Task: estimate the r2SCAN result for an In atom (bonded to 6 O; 3.64 Å from the defect) at an O vacancy (charge 0; the missing O was bonded to 1 In, 1 Ga and 1 Zn; nearest metals Ga at 1.7 Å, Zn at 1.8 Å, In at 2.4 Å, Zn at 3.2 Å and In at 3.4 Å) in InGaZnO<sub>4</sub> in the amorphous phase (remark: such values missed their lab check, which had only other elements; a learned potential made the glass).
Answer: ¹¹⁵In quadrupolar coupling constant C_Q -120 MHz and quadrupolar asymmetry 0.39